MnHfSb2O8 (space group Cmmm), (130) surface, ending in half a plane of Sb over 2 O by r²SCAN+U → outer atoms move out from slab middle (Sb) -0.32 Å
CuGa3As2Te2(114) surface (space group P-4m2), CuGa3As2Te2-terminated, with CuGa3As2Te2 beneath by r²SCAN+rVV10 → outer atoms move out from slab middle (As) 0.15 Å, outer atoms move out from slab middle (Cu) -0.50 Å
Ba4Sc3O10 (space group I4/mmm), (001) surface, ending in O over Ba by r2SCAN → outer atoms move out from slab middle (O) -0.01 Å
SrZr(PO4)2(011) surface (space group P-1), terminated by O (out of 3 O), with 2 O (out of 3 O) and O beneath by r2SCAN → outer atoms move out from slab middle (O) -0.06 Å
CsBrF (space group I4/mmm), (001) surface, ending in F over Cs by r²SCAN+rVV10 → outer atoms move out from slab middle (F) -0.01 Å
potassium bromoplatinite(110) surface (space group P4/mmm), terminated by half a layer of K, with Br beneath by r²SCAN+rVV10 → outer atoms move out from slab middle (K) -0.42 Å
Ba3Mg7In4(001) surface (space group C2/m), terminated by half a layer of Mg, with Mg and Mg beneath by r2SCAN → outer atoms move out from slab middle (Mg) -0.24 Å
SrV2O5(001) surface (space group Pmmn), terminated by 2 O, with Sr beneath by r²SCAN+U → outer atoms move out from slab middle (O) 0.03 Å